With DFT (r2SCAN), we obtain for CaMn3Sn4O12 [Im-3] a net moment of 0.2 μB per atom. With DFT (PBE), we obtain for Mg1 O3 Ru1 [C2/c, #15] an energy of formation of -1.6 eV per atom. Calculations on C5 Si4 Sn1 [R3m, #160] (+4.5% isotropic strain within the (0001) plane) with DFT (PBE) yield an energy relative to the unstrained cell of 63.53 meV/atom and a mean in-plane stress, positive in tension of 17.88 GPa. With GFN1-xTB (tight binding), we obtain for C5 Mo1 Ti4 [R$\bar{3}$m, #166] (+1.5% strain applied along the [0001] axis) a volume of 10 Å³ per atom. With DFT (PBE), we obtain for Mg1 O2 Zn1 [Pmn2$_1$, #31] a lattice constant a of 3.301 Å, a lattice constant b of 5.672 Å, a lattice constant c of 5.241 Å, a density of 4.119 g/cm³, a mean distance to the nearest neighbour of 1.990 Å and a shortest distance from Zn to its first shell of neighbours of 1.998 Å. Calculations on Co3 In2 [R$\bar{3}$m, #166] with DFT (PBEsol) yield a net moment of 0.7 μB per atom. With DFT (PBEsol), we obtain for Cu1 Ga2 N4 Si1 [P$\bar{6}$m2, #187] (+1.5% isotropic strain within the (0001) plane) a strain normal to the (0001) plane of -1.070 %. With DFT (PBE), we obtain for Sr3Ti2SnO9 [P4/mmm] (-2.4% uniaxial strain along [100]) an energy relative to the unstrained cell of 6.575 meV/atom and a uniaxial stress, positive in tension of -6.867 GPa. With PBE+D3, we obtain for Al3 As2 Ga2 P3 [Cm, #8] (-4.5% isotropic strain within the (100) plane) a calculated band gap of 0.9 eV. Calculations on C5 Si1 [P3m1, #156] (under biaxial strain of +1.5% in the (0001) plane, other dimensions fixed) with DFT (PBEsol) yield a hole mass (harmonic mean over directions) of 0.519 m_e, an energy relative to the unstrained cell of 7.753 meV/atom and a mean in-plane stress, positive in tension of 11.39 GPa. Calculations on Al2 Mg1 O6 Sn1 [R32, #155] with SCAN yield a hole mass (harmonic mean over directions) of 0.742 m_e. With DFT (LDA), we obtain for V6PbGe [P-6m2] (remark: doubtful: it includes the strain energy of another functional's geometry) an energy of formation of 0.1 eV per atom. With rev-vdW-DF2, we obtain for Al3 Ga3 N4 Sb2 [P3m1, #156] (pressurized to 8 GPa) a lattice constant a of 3.092 Å, a lattice constant c of 20.75 Å, a density of 5.698 g/cm³, a mean distance to the nearest neighbour of 2.111 Å, a shortest distance from Sb to its first shell of neighbours of 2.694 Å and a longest distance from Sb to its first shell of neighbours of 3.092 Å. Calculations on Ta2NbW2C5 [C2/m] with DFT (PBEsol) yield an energy of formation of -0.3 eV per atom. With AM05, we obtain for Hf1 O5 W1 [C2, #5] (remark: doubtful) a hole mass (harmonic mean over directions) of 3.273 m_e. With PBE0@PBE, we obtain for a 2D form of Ge1 O2 Sn1 a calculated smallest direct gap of 3.777 eV. With DFT (r2SCAN), we obtain for Hf1 O4 Zr1 [Pmmn, #59] (cell parameters taken from ZrTiO$_4$) a mean electron mass of 1.06 electron masses. With PW91, we obtain for Ge1 Pb1 S1 Te1 [Pmmn, #59] (remark: doubtful: it includes the strain energy of another functional's geometry) an energy of formation of -0.3 eV per atom. Calculations on ZrTaSi2 [Pmc21] with PET-OMAD-S (machine-learned potential) yield a bulk modulus of 163 GPa. With DFT (PBEsol), we obtain for In1 N6 Sc3 Y2 [Cm, #8] (remark: doubtful: it includes the strain energy of another functional's geometry) an energy of formation of -1.7 eV per atom. Calculations on Mo3 S8 W1 [Pmm2, #25] (under biaxial strain of +1.6% in the (010) plane, other dimensions fixed) with PBE+D3(BJ) yield a hole mass (harmonic mean over directions) of 0.657 m_e, an energy relative to the unstrained cell of 7.379 meV/atom and a mean in-plane stress, positive in tension of 4.375 GPa. With HSE06+D3(BJ), we obtain for As1 Ga2 P1 [P3m1, #156] (cell parameters taken from In$_2$PAs) a calculated smallest direct gap of 0.171 eV. Experimentally, GaP0.5As0.5 (alloy, F-43m) has a smallest direct gap of 2.04 eV (polycrystal, 1e+17 carriers per cm³, 300 K, electroreflectance). Calculations on O3 Pb1 Ru1 [Pm$\bar{3}$m, #221] with DFT (PBE) yield a net moment of 0.3 μB per atom. Calculations on Ag1 La1 O2 [R$\bar{3}$m, #166] (pressurized to 5 GPa) with HSE06@PBE (remark: doubtful: the step to a band edge, which was taken from another method's bands, may not hold here) yield a calculated band gap of 4.3 eV.